Simulation summary

## ordered MgSe0.5Te0.5 (I-42d)
GLLB-SC results
computed band gap: 4.48 eV

## SrAgZn2In (C2), Li substituting for Ag, 1 in 5
DFT (PBEsol) results
substitution energy: 0.23 eV

## InTeI (C2/m), In_Te[0], 36-atom host supercell, chemical potentials taken from the elemental phases
HSE06+D3(BJ) results
remark: doubtful: it includes the strain energy of another functional's geometry
defect formation energy: 2.56 eV

## ScRuSi (P-62m)
HSE06 hybrid DFT results
density of states within about 0.4 eV of the Fermi level: 0.148 states/eV per atom